TaNi2P2 (space group P-3m1) by r²SCAN -> calculated energy band gap 0.00 eV